First-principles data

ScGa3Al2N6 [#8], point defect C(N) (next to 2 Ga and 2 Sc), 5.56% C-doped
functional: HSE
calculated energy gap between occupied and unoccupied states: 2.097 eV
total spin magnetic moment of the cell: 1 Bohr magnetons
highest spin moment of any atom: 0.386 Bohr magnetons

Na2LiSc3S6 [#10]
functional: GGA-PBEsol
calculated energy gap between occupied and unoccupied states: 0.029 eV

PZT 50/50 (Pb2ZrTiO6) [#6], neutral point defect V(Pb), supercell size: 30 atoms
functional: HSEsol
calculated energy gap between occupied and unoccupied states: 2.058 eV

In3Ga2As3Sb2 [#8]
functional: WC
calculated energy gap between occupied and unoccupied states: 0.000 eV

Mo4Se3Te5 [#156], point defect Sb(Mo) (site 1 of 4), substitution level 1/12
functional: LDA
calculated energy gap between occupied and unoccupied states: 0.000 eV

Cu2CoSnS4 [I-42m], neutral Co-on-Cu antisite, 32-atom cell
functional: GGA-PBEsol
remark: doubtful: the moment doesn't fit the electron count, so bands are partly filled on this k-mesh
calculated energy gap between occupied and unoccupied states: 0.000 eV

Ge3Si11 [R3m], neutral Ge vacancy (next to 3 Ge and 1 Si), 42-atom cell
functional: HSE
remark: doubtful: the moment doesn't fit the electron count, so bands are partly filled on this k-mesh
calculated energy gap between occupied and unoccupied states: 0.000 eV
total spin magnetic moment of the cell: 1 Bohr magnetons
highest spin moment of any atom: 0.131 Bohr magnetons

In2AlP2As [#156], neutral point defect P(In) (next to 3 As and 1 P), supercell size: 24 atoms
functional: GGA-PBEsol
calculated energy gap between occupied and unoccupied states: 0.000 eV

tetradymite-type Sb2SeTe2 [#166], neutral point defect V(Te), supercell size: 35 atoms
functional: r²SCAN+D4
calculated energy gap between occupied and unoccupied states: 0.125 eV

GaInAsSb [Pmm2], Ge substituting for Ga, 25% Ge
functional: r²SCAN+D3(BJ)
calculated energy gap between occupied and unoccupied states: 0.000 eV

TiSn2S2Se4 [P3m1], Nb substituting for Sn (next to 6 S), 25% Nb
functional: HSE
calculated energy gap between occupied and unoccupied states: 0.000 eV

Sc2Au2SnGe [#115], point defect Mn(Sc) (site 2 of 2), substitution level 1/8
functional: HSE
remark: doubtful: the moment doesn't fit the electron count, so bands are partly filled on this k-mesh
calculated energy gap between occupied and unoccupied states: 0.000 eV
total spin magnetic moment of the cell: 4.75 Bohr magnetons
highest spin moment of any atom: 4.425 Bohr magnetons

Ge3Si3N8 [#146], point defect In(Ge), substitution level 1/6
functional: HSE06+D3(BJ)
calculated energy gap between occupied and unoccupied states: 0.334 eV

Cu2HgSiSe4 [#82], point defect Ge(Si), substitution level 1/4
functional: GGA-PBE
calculated energy gap between occupied and unoccupied states: 0.000 eV

B20 cobalt monogermanide, point defect Cu(Co), 12.5% Cu-doped
functional: GGA-PBEsol
calculated energy gap between occupied and unoccupied states: 0.000 eV

zinc-blende SiGe [F-43m], N substituting for Ge, 1 in 16
functional: GGA-PBE
calculated energy gap between occupied and unoccupied states: 0.000 eV